First-principles data

## orthorhombic La$_4$RuPd$_3$ [No. 25]
r²SCAN results
ε′(633 nm): 0.85
imaginary relative permittivity (2nk) at 633 nm: 20

## orthorhombic C$_6$H$_4$B$_2$O$_4$ [No. 61]
r2SCAN+SOC results
hole-band spin splitting: 0.00 meV
VB spin-splitting coefficient α: 0.00 eV Å
spin-orbit-induced spin splitting in the conduction band: 0.00 meV
conduction band spin splitting parameter α$_c$: 0.00 eV Å

## V4Mn3Co [Pmmm]
r²SCAN results
magnetisation μ$_{0M}$: 0.18 T
spin polarisation P(E$_F$): 22 %

## SrAg2V4O12 [P4/nbm]
r2SCAN shifted to the HSE06 gap results
n(0): 2.13
electronic dielectric constant: 4.55
real part of the complex refractive index at 589 nm: 2.25
zero-frequency electronic birefringence Δn(0): 0.077
refractive-index anisotropy at 589 nm: 0.099
Abbe number (ν$_d$): 11

## orthorhombic Na$_5$BiSe$_4$ [No. 71]
r2SCAN+rVV10 shifted to the HSE06 gap results
calculated offset of the absorption onset above the band gap: 0.23 eV
direct absorption onset at α = 10 μm⁻¹: 2.84 eV
α$_{dir}$(589 nm): 0.00 per μm
ideal solar cell efficiency for a 0.5 μm thick absorber with direct absorption only: 17.1 %

## orthorhombic Fe$_2$NiPt$_3$ [No. 65]
r²SCAN results
single-crystal elastic constant C44: 103 GPa
single-crystal elastic constant C55: 106 GPa
single-crystal elastic constant C66: 131 GPa

## cubic Sr$_2$NH [No. 227]
r²SCAN results
electron DOS mass m$_{de}$: 2.3 m0
electron effective density of states (Nc) at 300 K: 8.6e+19 cm⁻³
gap to the next-higher conduction band: 0.37 eV
valence-band hole effective mass: 12 m0
effective hole mass for density of states calculations: 17 m0
effective density of states for holes at T = 300 K: 1.7e+21 cm⁻³

## TiAlMg₃₀O₃₂ [P4/mmm]
r2SCAN+U results
energy offset ΔE to the next same-spin valence band: 0.19 eV